Calculations on Zr on Ti's site in rutile TiO2 [P42/mnm] (charge 0, atom: Ti with 6 O at 1.92 to 1.99 Å, 3.0 Å from the defect) with r2SCAN ΔSCF (remark: such values missed their lab check, which had only other elements) yield a core-level Ti 2p binding-energy shift (relative to the perfect crystal) of -0.09 eV, an initial-state part of the Ti 2p shift (relative to the perfect crystal) of -0.13 eV and a final-state (screening) part of the Ti 2p shift (relative to the perfect crystal) of 0.04 eV.
Calculations on a Ti atom (bonded to 5 N at 2.05 to 2.16 Å and 1 Cl at 2.43 Å; bonded to the added Cl; in the electrode's outer plane) at interstitial Cl (2.3 Å into the amorphous HfO2 from the electrode's outer plane) in a stack of amorphous HfO2 between TiN(001) electrodes with 5.2 more O per nm² with LAK ΔSCF on r2SCAN geometries (remark: atoms' shifts narrowly missed their lab check; one small model of the interface; the stack has a lower, rebuilt form; includes a wider rearrangement of the stack) yield a core-level Ti 2p binding-energy shift (relative to the same atom without the defect) of -0.18 eV.
Calculations on a Ti atom (bonded to 4 N at 2.08 to 2.12 Å; 2.1 Å from the defect's centre; 2.1 Å into the electrode from the electrode's outer plane) at an N vacancy (4.2 Å into the electrode from the electrode's outer plane) in a stack of metal-insulator-metal stack (amorphous SiO2, TiN(001) electrodes, O excess of 1.7 atoms/nm²) with LAK ΔSCF on r2SCAN geometries (remark: atoms' shifts narrowly missed their lab check; one small model of the interface) yield a core-level Ti 2p binding-energy shift (relative to the same atom without the defect) of -0.42 eV.
With PBEsol ΔSCF on r2SCAN geometries, we obtain for a Ti atom (bonded to 1 O at 2.05 Å and 5 N at 2.08 to 2.15 Å; bonded to the added O; 4.2 Å into the electrode from the electrode's outer plane) at interstitial O (2.4 Å into the electrode from the electrode's outer plane) in a stack of O-enriched TiN(001)/monoclinic ZrO2(010)/TiN(001) heterostructure (O excess of 5.5 nm⁻²) (remark: atoms' shifts narrowly missed their lab check; one small model of the interface; includes a wider rearrangement of the stack; atoms move off their sites) a core-level Ti 2p binding-energy shift (relative to the same atom without the defect) of 0.09 eV, an initial-state part of the Ti 2p shift (relative to the same atom without the defect) of 0.11 eV and a final-state (screening) part of the Ti 2p shift (relative to the same atom without the defect) of -0.02 eV.
With PBEsol ΔSCF on r2SCAN geometries, we obtain for a Ti atom (bonded to 4 N at 1.98 to 2.11 Å and 1 O at 2.22 Å; 3.4 Å from the defect's centre; in the electrode's outer plane against the amorphous HfO2) at Al on N's site (2.3 Å into the amorphous HfO2 from the electrode's outer plane) in a stack of a-HfO2 and a-SiO2 between two TiN(001) electrodes (+1.7 O/nm²) (remark: atoms' shifts narrowly missed their lab check; one small model of the interface; includes a wider rearrangement of the stack; atoms move off their sites) a core-level Ti 2p binding-energy shift (relative to the same atom without the defect) of -0.58 eV, an initial-state part of the Ti 2p shift (relative to the same atom without the defect) of -0.64 eV and a final-state (screening) part of the Ti 2p shift (relative to the same atom without the defect) of 0.06 eV.
With PBEsol ΔSCF on r2SCAN geometries, we obtain for an O vacancy in tetragonal STO (charge +2, on the O site with 2 Ti at 1.96 Å and 4 Sr at 2.76 Å, atom: Ti with 5 O at 1.78 to 1.94 Å, 2.1 Å from the defect) (remark: such values missed their lab check, which had only other elements) a core-level Ti 2p binding-energy shift (relative to the perfect crystal) of -0.22 eV.
With HSE06 ΔSCF on r2SCAN geometries, we obtain for the Ti interstitial in monoclinic hafnia (charge +4, atom: Ti with 5 O at 1.83 to 1.97 Å and 2 Hf at 2.62 to 2.83 Å, part of the defect) (remark: such values missed their lab check, which had only other elements) a core-level Ti 2p binding-energy shift (relative to Ti on Hf's site at charge 0) of 0.40 eV.
Calculations on a Ti atom (bonded to 3 N at 2.06 to 2.13 Å, 1 C at 2.08 Å and 2 O at 2.14 to 2.23 Å; bonded to the added C; in the electrode's outer plane that the polarization points towards) at C on O's site (1.4 Å outside the electrode's outer plane that the polarization points towards) in a stack of orthorhombic Hf0.5Zr0.5O2 sandwiched between two TiN(111) electrodes with 5.6 extra O/nm² with r2SCAN ΔSCF (remark: atoms' shifts narrowly missed their lab check; one small model of the interface; the oxide has a head-to-head domain wall) yield a core-level Ti 2p binding-energy shift (relative to the same atom without the defect) of -0.08 eV.
With LAK ΔSCF on r2SCAN geometries, we obtain for a Ti atom (bonded to 2 C at 2.02 Å, 1 O at 2.05 Å and 2 Al at 2.83 to 2.91 Å; bonded to the added O; 2.2 Å into the electrode from the electrode's outer plane) at interstitial O (4.1 Å into the electrode from the electrode's outer plane) in a stack of Ti3AlC(001)/monoclinic HfO2(001)/Ti3AlC(001) (remark: atoms' shifts narrowly missed their lab check; one small model of the interface; the stack's own moments are left out) a core-level Ti 2p binding-energy shift (relative to the same atom without the defect) of 0.29 eV.